Relaxed structures from a DFT study of a Si vacancy near the interface of SiO2 on Si(111)

They can include metastable forms and reference structures, such as a clean host or a free molecule. Learned potentials proposed many of the starting structures, and made any amorphous part.

A periodic cell (H6O85Si181, charge -3, net moment 1 μB), relaxed in r2SCAN:
272
Lattice="11.5491 0 0 0 13.3358 0 -0.2515 0.7446 30.4363" pbc="T T T"
Si 7.562 0.209 0.645
Si 9.522 3.632 0.584
Si 11.412 0.298 0.703
Si 1.936 3.467 0.747
Si 0.016 6.904 0.719
Si 3.736 6.94 0.715
Si 1.824 10.287 0.734
Si 5.582 10.339 0.715
Si 9.569 10.263 0.673
Si 3.754 0.406 0.786
Si 5.646 3.606 0.823
Si 7.605 6.856 0.823
Si 7.619 2.469 1.401
Si 7.57 9.171 1.353
Si 1.823 12.537 1.441
Si 11.44 2.52 1.456
Si 1.88 5.732 1.491
Si 9.594 5.818 1.489
Si 11.469 9.137 1.499
Si 3.724 9.153 1.528
Si 5.64 12.532 1.524
Si 9.507 12.484 1.462
Si 5.643 5.83 1.567
Si 3.794 2.511 1.766
Si 7.617 2.487 3.797
Si 11.444 2.513 3.839
Si 7.589 9.175 3.769
Si 1.82 12.517 3.819
Si 9.515 12.501 3.827
Si 1.847 5.79 3.865
Si 5.662 5.838 3.909
Si 9.56 5.823 3.852
Si 11.449 9.148 3.859
Si 3.74 9.156 3.883
Si 5.661 12.517 3.878
Si 3.764 2.505 4.059
Si 9.528 1.385 4.624
Si 7.618 4.712 4.607
Si 1.82 8.019 4.648
Si 5.687 8.067 4.643
Si 9.506 8.056 4.616
Si 3.734 11.393 4.634
Si 7.597 11.385 4.616
Si 11.447 11.388 4.603
Si 1.799 1.378 4.67
Si 5.72 1.385 4.692
Si 3.761 4.738 4.74
Si 11.463 4.713 4.667
Si 1.804 1.381 7.029
Si 5.703 1.39 7.042
Si 9.521 1.397 6.996
Si 7.612 4.725 6.978
Si 11.448 4.721 7.025
Si 1.815 8.026 7.018
Si 5.687 8.061 7.008
Si 9.51 8.055 6.996
Si 3.742 11.394 6.996
Si 7.605 11.402 6.991
Si 11.441 11.394 6.966
Si 3.76 4.733 7.075
Si 1.808 10.268 7.746
Si 3.752 0.281 7.795
Si 7.616 0.283 7.83
Si 11.427 0.266 7.8
Si 1.821 3.609 7.809
Si 5.705 3.618 7.809
Si 9.516 3.616 7.802
Si 7.598 6.935 7.815
Si 11.422 6.938 7.826
Si 3.763 6.954 7.828
Si 5.68 10.288 7.77
Si 9.525 10.284 7.778
Si 1.803 10.267 10.096
Si 5.687 10.287 10.124
Si 9.53 10.298 10.147
Si 3.753 0.289 10.163
Si 7.608 0.326 10.203
Si 11.423 0.276 10.163
Si 1.819 3.617 10.16
Si 5.721 3.625 10.165
Si 9.502 3.633 10.167
Si 3.773 6.935 10.189
Si 7.599 6.931 10.196
Si 11.398 6.925 10.208
Si 3.774 2.54 10.914
Si 11.423 2.512 10.925
Si 1.817 5.842 10.943
Si 3.737 9.185 10.874
Si 7.612 9.181 10.928
Si 11.44 9.166 10.946
Si 1.811 12.482 10.894
Si 5.688 12.499 10.929
Si 5.688 5.81 11.036
Si 9.5 12.511 10.991
Si 7.617 2.55 11.07
Si 9.474 5.808 11.085
Si 3.718 9.204 13.207
Si 1.8 12.489 13.243
Si 11.413 2.53 13.272
Si 3.794 2.567 13.262
Si 1.783 5.834 13.299
Si -0.111 9.177 13.314
Si 7.62 9.185 13.289
Si 5.683 12.492 13.285
Si 5.679 5.803 13.426
Si 9.476 12.551 13.366
Si 7.596 2.691 13.48
Si 9.338 5.767 13.503
Si 1.846 1.415 13.857
Si 5.633 8.097 13.923
Si 5.709 1.394 13.99
Si 3.735 11.395 14.028
Si 11.396 4.747 14.079
Si 9.523 8.037 14.097
Si 1.843 8.063 14.056
Si 11.402 11.41 14.081
Si 9.504 1.455 14.166
Si 3.685 4.774 14.183
Si 7.574 11.376 14.184
Si 7.35 4.856 14.901
Si 1.917 1.365 16.143
Si 5.747 8.079 16.22
Si 5.729 1.398 16.312
Si -0.042 4.673 16.417
Si 1.914 8.046 16.417
Si 3.751 11.369 16.379
Si 11.38 11.381 16.442
Si 9.616 1.534 16.547
Si 9.514 7.941 16.459
Si 3.815 4.73 16.603
Si 7.569 11.367 16.609
Si 7.54 6.627 16.73
Si 5.955 3.691 16.781
Si 3.806 13.614 17.028
Si -0.016 6.919 17.14
Si 1.783 10.29 17.095
Si 0.032 13.66 17.071
Si 1.843 3.48 17.163
Si 7.649 13.689 17.167
Si 3.918 7.055 17.261
Si 9.495 10.144 17.282
Si 5.588 10.174 17.253
Si 9.505 3.832 17.352
O 6.999 6.326 18.311
O 6.349 3.829 18.419
H 3.764 13.64 18.509
O 0.51 0.485 18.668
O 1.686 10.345 18.742
O 7.442 0.533 18.813
O 1.607 3.001 18.76
O 4.203 7.44 18.885
O 5.295 9.869 18.886
O 9.571 9.936 18.944
O 10.014 3.824 19.003
Si 6.701 5.11 19.348
Si 1.205 1.651 19.544
Si 0.248 6.834 19.458
H 1.35 5.891 19.773
Si 4.591 8.724 19.816
O 10.406 6.251 20.134
O 0.665 8.294 20.116
Si 1.674 9.568 20.144
O 8.024 11.678 20.11
Si 9.634 4.81 20.22
Si 8.057 13.288 20.162
O 2.521 1.044 20.282
O 8.023 4.955 20.264
Si 8.95 10.38 20.356
O 9.557 13.823 20.397
O 5.472 5.304 20.454
O 3.204 9.192 20.515
O 0.166 1.95 20.754
O 5.589 8.458 21.102
O 8.046 9.243 21.068
O 1.192 10.636 21.261
O 10.115 10.725 21.406
O 7.22 13.768 21.432
Si 10.692 0.914 21.451
O 4.773 1.341 21.534
Si 3.175 1.42 21.69
O 10.018 4.2 21.665
O -0.086 12.91 21.923
Si 6.753 9.126 22.026
Si -0.064 11.298 22.004
O 2.748 2.921 22.141
Si 5.301 5.451 22.063
Si 6.025 0.821 22.394
O 1.497 6.709 22.484
O 6.708 6.056 22.572
O 4.034 6.357 22.604
O 6.324 10.575 22.616
O 10.119 1.77 22.715
H 0.665 7.037 22.828
Si 10.469 3.35 22.934
O 5.227 4.042 22.874
O 2.668 13.745 22.865
O 0.475 3.551 23.237
O 5.548 12.914 23.281
O 6.571 1.917 23.435
O 7.129 8.352 23.426
Si 2.034 3.389 23.519
Si 2.672 6.293 23.518
O 0.015 10.867 23.553
Si 7.049 6.822 23.937
Si 6.046 11.521 23.886
Si 5.986 3.267 24.066
O 2.599 4.779 24.064
O 9.763 3.917 24.267
Si 2.28 0.688 24.417
O 8.445 6.266 24.58
O 2.32 2.28 24.662
O 7.231 4.021 24.741
O 0.766 13.567 24.692
O 4.835 11.012 24.824
O 2.431 7.147 24.906
O 2.313 10.884 24.945
O 7.339 11.735 24.857
H 9.872 13.058 24.885
O 5.823 6.544 24.993
Si 0.733 10.576 24.953
Si 8.643 4.715 25.075
O 0.617 9.003 25.248
O 4.95 2.968 25.274
O 3.331 13.242 25.369
Si 3.563 11.651 25.593
Si 11.117 13.037 25.645
Si 1.528 7.914 26.02
O 0.025 11.522 26.06
Si 7.557 11.971 26.45
Si 5.766 6.25 26.594
O 9.001 4.654 26.651
O 7.559 13.539 26.83
Si 5.062 3.266 26.863
O 0.402 7.129 26.922
O 8.961 11.29 26.885
O 5.823 4.693 27.017
O 10.956 13.957 26.952
O 7.069 7.025 27.109
O 2.53 8.58 27.109
O 4.402 6.796 27.235
O 3.771 11.431 27.184
O 6.379 11.273 27.279
O 5.884 2.085 27.581
O 3.622 3.33 27.572
O 10.89 3.155 27.773
O 10.663 9.368 27.764
Si 7.264 1.342 27.943
O 1.547 1.805 27.912
O 8.44 2.418 27.866
Si 9.379 3.716 27.919
Si -0.051 1.674 28.041
O 9.505 7.045 28.029
Si 10.95 7.778 28.04
Si 3.792 8.075 27.995
O 4.927 9.219 28.014
Si 5.032 10.83 28.017
Si 9.338 10.261 28.078
O 8.097 9.222 28.207
Si 8.003 7.61 28.26
Si 2.679 2.657 28.695
O 9.215 4.456 29.348
O 7.203 0.733 29.432
O 11.066 1.107 29.485
O 0.022 7.604 29.512
O 3.372 7.688 29.493
O 9.479 11.087 29.452
O 5.059 11.345 29.53
O 3.501 1.595 29.611
O 1.975 3.837 29.574
O 7.309 7.213 29.645
H 1.581 10.987 29.676
H 5.225 4.357 29.775

A periodic cell (H6O85Si181, charge -2), relaxed in r2SCAN:
272
Lattice="11.5491 0 0 0 13.3358 0 -0.2515 0.7446 30.4363" pbc="T T T"
Si 7.609 0.21 0.643
Si 9.54 3.637 0.554
Si 11.435 0.299 0.69
Si 1.956 3.467 0.732
Si 0.03 6.914 0.724
Si 3.751 6.948 0.732
Si 1.849 10.292 0.718
Si 5.6 10.347 0.681
Si 9.583 10.273 0.661
Si 3.779 0.405 0.778
Si 5.671 3.615 0.812
Si 7.616 6.868 0.84
Si 7.586 9.184 1.348
Si 7.644 2.475 1.389
Si 11.457 2.525 1.438
Si 1.845 12.539 1.435
Si 1.894 5.733 1.487
Si 9.609 5.821 1.482
Si 3.748 9.168 1.521
Si 11.487 9.151 1.484
Si 5.67 12.537 1.503
Si 9.539 12.485 1.476
Si 5.657 5.834 1.578
Si 3.817 2.517 1.752
Si 7.643 2.49 3.785
Si 11.468 2.515 3.822
Si 9.583 5.824 3.842
Si 7.614 9.183 3.76
Si 11.474 9.162 3.84
Si 1.845 12.52 3.814
Si 9.545 12.5 3.834
Si 1.869 5.793 3.855
Si 5.682 5.841 3.913
Si 3.77 9.172 3.868
Si 5.69 12.519 3.86
Si 3.79 2.509 4.044
Si 9.551 1.389 4.621
Si 7.638 4.716 4.607
Si 1.845 8.036 4.623
Si 5.708 8.079 4.64
Si 9.531 8.063 4.605
Si 3.76 11.406 4.637
Si 7.617 11.389 4.621
Si 11.474 11.394 4.618
Si 1.821 1.385 4.668
Si 5.741 1.387 4.683
Si 3.775 4.741 4.739
Si 11.484 4.716 4.661
Si 1.831 1.386 7.029
Si 5.727 1.388 7.031
Si 9.55 1.395 6.989
Si 7.637 4.729 6.972
Si 11.48 4.728 7.014
Si 1.85 8.05 6.981
Si 5.71 8.076 6.999
Si 9.541 8.065 6.983
Si 3.772 11.404 6.998
Si 7.629 11.399 6.992
Si 11.473 11.396 6.98
Si 3.779 4.738 7.069
Si 3.777 0.289 7.804
Si 7.64 0.282 7.82
Si 11.454 0.271 7.808
Si 1.843 3.614 7.813
Si 5.723 3.618 7.79
Si 9.547 3.616 7.781
Si 7.621 6.949 7.79
Si 3.779 6.968 7.802
Si 11.471 6.957 7.787
Si 1.844 10.277 7.76
Si 5.702 10.297 7.789
Si 9.551 10.288 7.788
Si 5.732 3.626 10.137
Si 9.545 3.632 10.134
Si 1.846 10.271 10.113
Si 5.712 10.294 10.147
Si 3.779 0.293 10.175
Si 7.633 0.31 10.188
Si 11.453 0.275 10.171
Si 1.846 3.622 10.163
Si -0.072 6.96 10.153
Si 3.785 6.956 10.152
Si 7.621 6.952 10.158
Si 9.555 10.295 10.157
Si 3.796 2.542 10.92
Si 11.454 2.512 10.926
Si 1.859 5.846 10.948
Si 9.55 5.849 10.933
Si 3.775 9.182 10.91
Si 7.633 9.181 10.945
Si 1.841 12.483 10.91
Si 7.641 2.543 10.995
Si 5.692 5.827 10.952
Si -0.071 9.18 10.953
Si 5.71 12.51 10.957
Si 9.525 12.511 10.992
Si -0.096 2.525 13.276
Si 3.811 2.57 13.271
Si 1.871 5.836 13.315
Si 5.71 5.814 13.311
Si 9.524 5.856 13.283
Si -0.084 9.171 13.32
Si 3.785 9.172 13.254
Si 7.648 9.157 13.307
Si 1.829 12.472 13.261
Si 5.714 12.51 13.322
Si 7.652 2.639 13.376
Si 9.495 12.533 13.366
Si 1.876 1.397 13.873
Si 5.73 1.437 14.022
Si 5.695 8.046 14.016
Si -0.087 4.752 14.053
Si 9.562 8.046 14.137
Si 1.875 8.068 14.073
Si 3.769 11.378 14.051
Si 11.423 11.404 14.091
Si 9.535 1.445 14.153
Si 3.772 4.753 14.228
Si 7.596 11.353 14.188
Si 7.635 4.867 14.292
Si 1.907 1.315 16.16
Si 5.722 1.459 16.349
Si 5.912 7.684 16.306
Si -0.105 4.75 16.402
Si 1.929 8.055 16.432
Si 3.818 11.269 16.4
Si 9.513 1.577 16.536
Si 9.369 7.761 16.477
Si 11.333 11.37 16.451
Si 7.58 11.285 16.6
Si 3.711 4.692 16.687
Si 7.4 5.497 16.796
Si 3.837 13.558 17.029
Si -0.042 7.001 17.126
Si 1.773 10.302 17.089
Si -0.022 13.676 17.068
Si 1.727 3.446 17.151
Si 5.81 3.69 17.193
Si 5.668 9.933 17.22
Si 7.595 13.637 17.15
Si 9.388 3.973 17.282
Si 3.897 7.015 17.292
Si 9.487 10.008 17.252
O 6.972 5.986 18.447
H 3.797 13.607 18.51
O 0.477 0.47 18.657
O 1.475 3.008 18.75
O 1.6 10.304 18.732
O 7.397 0.486 18.788
O 6.073 3.583 18.86
O 9.768 3.967 18.923
O 4.159 7.389 18.925
O 5.317 9.767 18.861
O 9.559 9.849 18.925
Si 1.152 1.641 19.546
Si 0.094 6.84 19.459
Si 6.564 4.941 19.623
Si 4.57 8.685 19.83
H 1.085 5.807 19.871
O 8.012 11.626 20.046
O 10.182 6.345 20.069
Si 1.637 9.562 20.147
Si 8.019 13.233 20.132
Si 9.503 4.862 20.25
O 0.682 8.227 20.195
O 2.501 1.086 20.256
Si 8.928 10.325 20.327
O 9.514 13.786 20.354
O 7.905 4.807 20.542
O 3.176 9.2 20.494
O 5.324 5.307 20.64
O 0.11 1.911 20.751
O 5.539 8.465 21.144
O 8.004 9.22 21.061
O 1.153 10.639 21.251
Si 10.611 0.894 21.44
O 10.085 10.688 21.381
O 7.173 13.696 21.402
O 4.754 1.368 21.52
O 10.184 4.227 21.565
Si 3.155 1.458 21.67
H 1.407 7.185 21.795
O -0.175 12.896 21.949
Si 6.719 9.15 22.036
Si -0.114 11.28 22.005
O 2.723 2.96 22.121
Si 5.194 5.49 22.236
Si 6.016 0.849 22.367
O 9.979 1.795 22.643
O 6.314 10.627 22.585
O 6.629 6.09 22.662
O 3.942 6.43 22.716
O 1.312 6.84 22.688
O 2.645 13.772 22.836
Si 10.44 3.35 22.875
O 5.111 4.101 23.074
O 6.605 1.996 23.331
O 0.431 3.356 23.285
O 5.548 12.98 23.317
Si 2.001 3.38 23.516
O 7.089 8.407 23.455
Si 2.555 6.345 23.582
O -0.016 10.85 23.552
Si 6.038 11.56 23.868
Si 7.009 6.887 23.995
Si 6 3.255 24.116
O 2.434 4.813 24.056
O 9.713 4.006 24.152
Si 2.292 0.71 24.399
O 8.403 6.322 24.627
O 2.403 2.298 24.654
O 0.767 13.627 24.684
O 7.228 4.038 24.784
O 4.83 11.024 24.797
O 7.334 11.751 24.842
O 2.3 10.88 24.916
H 9.874 13.091 24.862
O 5.784 6.614 25.049
O 2.413 7.142 25.004
Si 0.716 10.582 24.95
Si 8.64 4.76 25.054
O 0.587 9.03 25.315
O 3.322 13.236 25.348
O 5.051 2.811 25.35
Si 3.55 11.647 25.564
Si 11.121 13.07 25.622
O 0.029 11.561 26.045
Si 1.488 7.929 26.067
Si 7.543 11.982 26.432
O 9.064 4.663 26.617
Si 5.736 6.255 26.631
O 7.53 13.551 26.822
Si 5.093 3.233 26.908
O 8.946 11.303 26.883
O 10.942 13.977 26.941
O 5.801 4.689 27.014
O 0.366 7.127 26.955
O 7.049 7.009 27.156
O 2.49 8.588 27.169
O 3.759 11.424 27.159
O 4.377 6.783 27.296
O 6.369 11.27 27.257
O 3.631 3.307 27.569
O 5.911 2.115 27.73
O 8.479 2.42 27.819
O 10.926 3.167 27.793
O 10.64 9.379 27.787
O 1.556 1.778 27.919
Si 9.41 3.725 27.888
Si 7.305 1.347 27.955
Si -0.045 1.671 28.034
Si 3.77 8.083 28.016
O 4.913 9.221 28.02
Si 5.021 10.831 27.99
O 9.484 7.055 28.082
Si 10.926 7.79 28.061
Si 9.316 10.276 28.075
O 8.075 9.237 28.225
Si 7.982 7.624 28.283
Si 2.687 2.639 28.686
O 9.219 4.454 29.327
O 9.467 11.111 29.447
O 7.32 14.049 29.439
O 11.071 1.095 29.48
O 0.025 7.622 29.526
O 3.371 7.707 29.525
O 5.062 11.358 29.507
O 3.513 1.585 29.61
O 1.991 3.824 29.569
O 7.29 7.231 29.672
H 1.615 10.994 29.661
H 5.252 4.378 29.766

A periodic cell (H6O85Si181, charge -2), relaxed in r2SCAN:
272
Lattice="11.5491 0 0 0 13.3358 0 -0.2515 0.7446 30.4363" pbc="T T T"
Si 7.571 0.204 0.631
Si 9.532 3.627 0.57
Si 11.422 0.293 0.689
Si 1.946 3.461 0.735
Si 0.024 6.898 0.705
Si 3.744 6.933 0.701
Si 1.838 10.28 0.723
Si 5.592 10.333 0.698
Si 9.58 10.26 0.658
Si 3.764 0.4 0.772
Si 5.658 3.601 0.811
Si 7.615 6.848 0.81
Si 7.58 9.165 1.341
Si 7.629 2.464 1.394
Si 11.448 2.515 1.449
Si 1.831 12.531 1.433
Si 1.887 5.728 1.484
Si 9.602 5.813 1.484
Si 3.735 9.147 1.521
Si 11.478 9.133 1.489
Si 5.648 12.527 1.516
Si 9.514 12.48 1.454
Si 5.65 5.825 1.558
Si 3.804 2.506 1.756
Si 7.622 2.484 3.792
Si 11.449 2.51 3.833
Si 9.565 5.819 3.847
Si 11.455 9.146 3.85
Si 7.596 9.171 3.76
Si 1.825 12.514 3.813
Si 9.519 12.498 3.82
Si 1.852 5.787 3.86
Si 5.666 5.835 3.901
Si 3.747 9.153 3.877
Si 5.666 12.514 3.872
Si 3.77 2.503 4.051
Si 9.528 1.384 4.63
Si 7.617 4.711 4.612
Si 5.69 8.066 4.648
Si 9.509 8.054 4.619
Si 3.735 11.393 4.638
Si 7.598 11.383 4.619
Si 11.447 11.388 4.606
Si 1.801 1.378 4.674
Si 5.72 1.383 4.697
Si 3.76 4.737 4.744
Si 11.463 4.712 4.672
Si 1.822 8.02 4.652
Si 1.804 1.382 7.035
Si 5.703 1.39 7.048
Si 9.519 1.398 7.003
Si 7.61 4.726 6.984
Si 11.447 4.723 7.03
Si 1.815 8.027 7.022
Si 5.687 8.061 7.014
Si 9.509 8.056 7
Si 3.741 11.395 7
Si 7.603 11.402 6.994
Si 11.44 11.396 6.971
Si 3.758 4.733 7.08
Si 3.75 0.283 7.806
Si 7.614 0.283 7.84
Si 11.424 0.269 7.81
Si 1.817 3.612 7.82
Si 5.702 3.619 7.819
Si 9.512 3.618 7.812
Si 7.596 6.937 7.826
Si 11.42 6.941 7.835
Si 3.76 6.955 7.837
Si 1.804 10.271 7.755
Si 5.676 10.289 7.779
Si 9.522 10.285 7.787
Si 1.796 10.272 10.105
Si 5.681 10.293 10.134
Si 3.747 0.293 10.174
Si 7.603 0.33 10.213
Si 11.417 0.281 10.173
Si 1.812 3.621 10.17
Si 5.715 3.629 10.175
Si 9.494 3.637 10.177
Si 3.767 6.939 10.198
Si 7.593 6.934 10.207
Si 11.391 6.929 10.218
Si 9.523 10.303 10.156
Si 3.767 2.544 10.924
Si 11.415 2.517 10.934
Si 3.73 9.19 10.882
Si 7.604 9.185 10.937
Si 1.804 12.487 10.904
Si 5.681 12.504 10.94
Si 1.81 5.848 10.952
Si 5.682 5.815 11.046
Si 11.433 9.171 10.955
Si 9.493 12.515 11
Si 7.609 2.554 11.081
Si 9.467 5.812 11.096
Si 3.711 9.208 13.214
Si 11.406 2.535 13.281
Si 3.788 2.572 13.271
Si 1.778 5.838 13.307
Si 7.613 9.19 13.298
Si 11.431 9.181 13.322
Si 1.793 12.493 13.252
Si 5.677 12.495 13.295
Si 5.675 5.806 13.436
Si 9.47 12.555 13.375
Si 7.59 2.696 13.489
Si 9.33 5.769 13.514
Si 1.839 1.42 13.863
Si 5.626 8.101 13.926
Si 5.703 1.398 13.996
Si 3.728 11.4 14.035
Si 11.391 4.752 14.084
Si 9.516 8.041 14.101
Si 1.836 8.067 14.062
Si 11.395 11.414 14.088
Si 9.496 1.459 14.172
Si 3.68 4.779 14.19
Si 7.568 11.381 14.194
Si 7.345 4.86 14.921
Si 1.91 1.37 16.147
Si 5.737 8.086 16.223
Si 5.723 1.403 16.317
Si -0.042 4.682 16.42
Si 1.907 8.052 16.422
Si 3.746 11.375 16.385
Si 11.374 11.385 16.448
Si 9.51 7.946 16.461
Si 9.609 1.534 16.552
Si 3.808 4.736 16.61
Si 7.565 11.371 16.619
Si 7.532 6.641 16.734
Si 5.947 3.695 16.784
Si 3.799 13.62 17.033
Si -0.022 6.925 17.145
Si 1.778 10.295 17.101
Si 0.027 13.663 17.077
Si 1.838 3.483 17.17
Si 7.641 13.694 17.174
Si 9.506 3.833 17.346
Si 3.911 7.061 17.266
Si 9.491 10.146 17.287
Si 5.582 10.181 17.259
O 6.997 6.332 18.311
O 6.356 3.836 18.415
H 3.755 13.647 18.513
O 0.508 0.488 18.67
O 1.682 10.349 18.745
O 7.436 0.541 18.817
O 1.6 3.004 18.762
O 4.198 7.444 18.886
O 5.289 9.873 18.888
O 9.575 9.928 18.944
O 10.002 3.833 18.995
Si 6.7 5.116 19.35
Si 1.202 1.653 19.55
Si 0.247 6.838 19.464
H 1.352 5.895 19.768
Si 4.587 8.727 19.82
O 10.405 6.253 20.134
O 0.663 8.297 20.118
Si 1.671 9.573 20.149
O 8.029 11.676 20.089
Si 9.631 4.814 20.22
Si 8.056 13.285 20.162
O 2.52 1.047 20.282
O 8.021 4.962 20.265
O 5.468 5.307 20.449
Si 8.95 10.379 20.354
O 9.554 13.827 20.397
O 3.201 9.195 20.517
O 0.161 1.953 20.755
O 5.587 8.458 21.101
O 8.043 9.245 21.064
O 1.189 10.64 21.263
O 10.111 10.729 21.405
O 7.218 13.746 21.438
Si 10.687 0.916 21.454
O 4.775 1.336 21.529
Si 3.177 1.419 21.69
O 10.019 4.198 21.661
O -0.09 12.913 21.925
Si 6.751 9.128 22.024
Si -0.068 11.3 22.005
O 2.753 2.92 22.141
Si 5.3 5.453 22.059
Si 6.025 0.817 22.394
O 1.494 6.7 22.479
O 6.708 6.059 22.566
O 4.032 6.358 22.598
O 6.32 10.579 22.609
O 10.116 1.772 22.718
H 0.657 7.016 22.823
Si 10.472 3.351 22.931
O 5.229 4.044 22.868
O 2.67 13.744 22.863
O 0.479 3.55 23.233
O 5.543 12.918 23.291
O 6.577 1.918 23.425
O 7.127 8.356 23.424
Si 2.037 3.389 23.518
Si 2.672 6.29 23.512
O 0.009 10.868 23.554
Si 7.05 6.825 23.931
Si 6.043 11.521 23.882
Si 5.991 3.267 24.056
O 2.603 4.778 24.064
O 9.77 3.924 24.264
Si 2.28 0.687 24.414
O 8.444 6.269 24.579
O 2.321 2.279 24.663
O 7.234 4.021 24.736
O 0.765 13.567 24.688
O 4.836 11.008 24.825
O 2.435 7.15 24.898
O 2.312 10.878 24.943
O 7.339 11.728 24.851
H 9.869 13.053 24.881
O 5.823 6.544 24.986
Si 0.731 10.574 24.95
Si 8.644 4.717 25.067
O 0.613 9.002 25.25
O 4.957 2.964 25.267
O 3.328 13.239 25.37
Si 3.562 11.649 25.587
Si 11.117 13.033 25.637
Si 1.53 7.912 26.011
O 0.027 11.521 26.061
Si 7.56 11.964 26.44
O 9 4.65 26.646
Si 5.769 6.248 26.585
O 7.567 13.531 26.826
Si 5.072 3.265 26.852
O 0.409 7.12 26.916
O 8.963 11.279 26.879
O 10.955 13.954 26.947
O 5.831 4.692 27.014
O 7.068 7.03 27.104
O 2.531 8.576 27.105
O 4.405 6.791 27.231
O 3.772 11.427 27.181
O 6.385 11.266 27.277
O 5.895 2.086 27.577
O 3.633 3.328 27.567
O 10.899 3.154 27.769
O 10.669 9.361 27.763
Si 7.272 1.337 27.932
O 1.554 1.798 27.906
O 8.452 2.41 27.873
Si 9.386 3.712 27.908
Si -0.045 1.671 28.028
O 9.51 7.038 28.022
Si 10.955 7.77 28.027
Si 3.794 8.071 27.985
O 4.928 9.215 28.02
Si 5.034 10.826 28.006
Si 9.345 10.255 28.07
O 8.106 9.217 28.224
Si 8.009 7.605 28.251
Si 2.688 2.651 28.681
O 9.226 4.453 29.342
O 7.207 0.726 29.425
O 9.494 11.088 29.443
O 11.076 1.105 29.478
O 0.027 7.594 29.504
O 3.374 7.679 29.486
O 5.064 11.346 29.523
O 3.511 1.591 29.603
O 1.986 3.829 29.569
O 7.32 7.195 29.639
H 1.6 10.979 29.665
H 5.241 4.35 29.764
